{"compound": "PdTaF₆", "space_group": "C2/m", "method": "r²SCAN+rVV10", "elastic tensor component C11 [GPa]": 24.5, "elastic tensor component C12 [GPa]": 26.7, "elastic tensor component C13 [GPa]": 17.9, "elastic tensor component C22 [GPa]": 86.3, "elastic tensor component C23 [GPa]": 37.9, "elastic tensor component C33 [GPa]": 37.0}
{"compound": "CsAlCl₄ (caesium tetrachloroaluminate)", "space_group": "Pnma", "method": "r²SCAN+rVV10", "electron effective mass for density of states calculations [m_e]": 0.43, "effective density of states at the conduction band edge at 300 K [cm^-3]": 7.1e+18, "gap to the next-higher conduction band [eV]": 0.79, "hole mass [m_e]": 5.2, "hole density-of-states effective mass [m_e]": 8.4, "effective density of states in the valence band at 300 K [cm^-3]": 6.2e+20}
{"compound": "BaNpS₃", "space_group": "Pnma", "method": "r²SCAN+rVV10", "absolute value of the spin moment μS at the Np site (SOC included) [Bohr magnetons]": 2.74, "net μ_spin (SOC) [μB per formula unit]": 2.87}
{"compound": "Ca₂ThPuN₄", "space_group": "P2/m", "method": "r2SCAN", "atomic volume [Å3/atom]": 16.0}